Task: estimate the MACE-MPA-0 (machine-learned potential) result for MnZnSe$_2$ (space group P$\bar{3}$m1) (remark: without LO-TO splitting).
Answer: highest zone-center phonon frequency 171 cm-1

Task: estimate the PET-OMat-S+D3(BJ) (machine-learned potential) result for BiSbSTe$_2$ (space group R3m) (remark: without LO-TO splitting).
Answer: highest zone-center phonon frequency 196 cm-1

Q: What does PET-OMAD-S (machine-learned potential) give for Al$_3$As$_2$Sb (space group Imm2) (remark: without LO-TO splitting)?
A: The highest zone-center phonon frequency is 346 cm-1.

Q: What does PET-MAD-S 1.6 (machine-learned potential) give for In$_2$CTe (space group R3m) (remark: without LO-TO splitting)?
A: The highest zone-center phonon frequency is 531 cm-1.